Calculated properties

compound	space group	theory	remark	bulk modulus [GPa]
Ti3Mo5	P4mm	PET-MAD-S 1.6 (machine-learned potential)	-	152
trigonal Ga₃AlN₃P	P3m1, #156	HSE06	-	151
Zr3V2Zn	P4/mmm	PBEsol	not the ground state; doubtful	122
AlAsSiS	P3m1	rev-vdW-DF2	-	33
hexagonal HgZnSSe	P6₃mc, #186	LDA	-	70
tetragonal KNaAl₂Si₂	P4mm, #99	MACE-MPA-0 (machine-learned potential)	-	34
Rb2K3AuO2Te	Pmm2	SevenNet-0 (machine-learned potential)	-	21
Cs2AgTaSe4	Fddd	r²SCAN	-	15
tetragonal Mg₄Sb₂O	I4/mmm, #139	PBEsol	-	67
cubic TiRuIrAl	F4̄3m, #216	rev-vdW-DF2	-	234
monoclinic Ca₄Mg₂SSe₅	C2/m, #12	PET-OMat-S+D3(BJ) (machine-learned potential)	-	57
trigonal Sc₃VP₄	P3m1, #156	PET-OMat-S (machine-learned potential)	-	102
monoclinic Y₂TaNbO₈	C2, #5	r²SCAN	-	159
rhombohedral InAl₃AsSb₃	R3m, #160	PBEsol	-	54
orthorhombic Pd₆In₃Tl₂Ga	Cmmm, #65	HSE06	-	113
tetragonal Ba₂HFBr₂	P4̄m2, #115	PET-MAD-S 1.6+D3(BJ) (machine-learned potential)	-	38